Simulation summary

Ni$_{4}$FeMgO$_{8}$ in F-43m, No. 216 | PBE+U | volume 10.4 Å³ per atom
PtRhFe$_{2}$B$_{4}$ in Pm, No. 6 | MACE-MPA-0 (machine-learned potential) | volume 9.3 Å³ per atom